First-principles data

Formula	Space group	Case	Functional	Remark	Substitutional energy [eV]
Zr2PdNiCu2Ga2	P-4m2	Zn substituting for Ga, 1 in 8	r2SCAN+rVV10	-	0.6
Mg5Pd6Sn	P2/m	Li substituting for Pd (next to 7 Mg, 6 Pd and 1 Sn), 1 in 12	r2SCAN+D3(BJ)+SOC	doubtful: it includes the strain energy of another functional's geometry	0.9
tetragonal CuIn₅	#140	substitutional Fe on the Cu site, on 1 of 4 sublattice sites	hybrid DFT (HSE06)	doubtful: it includes the strain energy of another functional's geometry	0.5
monoclinic Li₂GeZrSe₄	#10	substitutional Cl on the Se site (next to 1 Ge, 3 Li and 2 Zr), on 1 of 16 sublattice sites	DFT (PBEsol)	-	-0.5
trigonal In₃AlAsSb₃	#156	substitutional S on the As site, on 1 of 4 sublattice sites	AM05	doubtful: it includes the strain energy of another functional's geometry	0.0
In4Te2SeS	R3m	Si substituting for In (site 1 of 4), 1 in 16	r2SCAN+D3(BJ)	-	1.9
orthorhombic YB₂C	#55	substitutional N on the B site (next to 1 B and 2 C), on 1 of 16 sublattice sites	r2SCAN+SOC	doubtful: it includes the strain energy of another functional's geometry	1.7
rhombohedral Mn₃Fe₄	#146	substitutional Cu on the Fe site (site 2 of 2), on 1 of 20 sublattice sites	DFT (r2SCAN)	doubtful: the cells may differ in a second way, such as a distortion that only some of them made, so their differences needn't come from the stated change	-4.7